DFT results

When an Al dopant on an In site (AlIn) in bixbyite In2O3 (Ia-3) (charge +1, spin 1/2, on the In site with 6 O at a mean 2.19 Å, about C2 symmetry, nucleus: In with 6 O at 2.16 to 2.33 Å, 2.33 Å from the atom with the most spin, mean of 2 alike) is calculated with PBEsol on HSE06 geometries, the quadrupolar coupling constant CQ of ¹¹⁵In is 170 MHz and the ∫(ρ↑ − ρ↓) dV over the atom's Voronoi cell is -0.003 electrons.
We ran PBEsol on HSE06 geometries on a pair made of an In-site vacancy and an Al dopant on a Zn site (VIn–AlZn) in InGaZnO4 (P2/m) (Ga and Zn ordered in rows, charge -1, spin 1/2, on the In site with 6 O at a mean 2.19 Å, about Cs symmetry, nucleus: In with 6 O at 2.10 to 2.28 Å, 2.22 Å from the atom with the most spin, mean of 2 alike) and found that its quadrupolar coupling constant CQ of ¹¹⁵In is 135 MHz and its ∫(ρ↑ − ρ↓) dV over the atom's Voronoi cell is -0.004 electrons.